Compound  Symmetry  System  Method  Average outward breathing displacement of the defect's nearest neighbours [Å]  max. displacement of host atoms [Å]
rhombohedral ordered LiZnP$_{0.5}$As$_{0.5}$  R3m  neutral vacancy on the As sublattice, +1.2% biaxial strain in the (0001) plane (cubic {111}), 24-atom supercell  DFT-PBE  -0.127  0.409
hexagonal WTiC$_2$  P$\bar{6}$m2  neutral vacancy on the Ti sublattice, 32-site supercell  DFT-r2SCAN  -0.019  0.061
rhombohedral ordered Ga$_{0.75}$Al$_{0.25}$As$_{0.25}$Sb$_{0.75}$  R3m  neutral vacancy on the Ga sublattice (site 2 of 3), -1.5% biaxial strain in the (0001) plane of the ordered structure, 32-atom supercell  DFT-PBEsol  -0.377  0.377
hexagonal TaMoC$_2$  P$\bar{6}$m2  neutral vacancy on the Mo sublattice, 36-site supercell  DFT-PBE  0.173  0.196
trigonal ordered In$_{0.5}$Al$_{0.5}$N  P3m1  neutral Al on the In site, 36-site supercell  DFT-PBEsol  -0.197  0.216
rhombohedral NiO  R$\bar{3}$m  neutral vacancy on the O sublattice, 28-site supercell  DFT-PBEsol  -0.131  0.136
Pt5Au3  I4/mmm  neutral Pt-on-Au antisite (next to 4 Au and 8 Pt), 32-atom cell  DFT-PBE  -0.017  0.029
MgSiO3  C2/m  neutral O vacancy (next to 1 Mg and 2 Si), 30-atom cell  DFT-PBEsol  -0.035  0.097
tetragonal ordered Hf$_{0.5}$Zr$_{0.5}$Se$_2$  I$\bar{4}$m2  neutral vacancy on the Zr sublattice, 30-site supercell  DFT-PBEsol  0.004  0.162
hexagonal WSSe  P$\bar{6}$m2  neutral vacancy on the W sublattice (next to 6 S), 24-site supercell  PBE+D3(BJ)  0.022  0.077
monoclinic InGa$_2$Al$_3$N$_6$  Cm  neutral vacancy on the Ga sublattice (site 2 of 2), 36-site supercell  DFT-PBE  0.225  0.254
Pb6SnSe7  I4/mmm  neutral Pb vacancy (site 2 of 3), 28-atom cell  DFT-PBE  0.040  0.318
phenacite-type Ge$_3$N$_4$  -  neutral vacancy on the N sublattice (site 2 of 2), 28-site supercell  DFT-PBEsol  -0.116  0.117
TaWSi2C4  P3m1  neutral C vacancy (next to 3 Ta and 1 W), 32-atom cell  DFT-PBE  -0.259  0.294
tetragonal ThGaSi  I$\bar{4}$m2  neutral Si on the Ga site, 30-site supercell  DFT-r2SCAN  -0.021  0.058
Cu2O  Pn-3m  neutral Cu vacancy, 24-atom cell  DFT-PBEsol  -0.164  0.164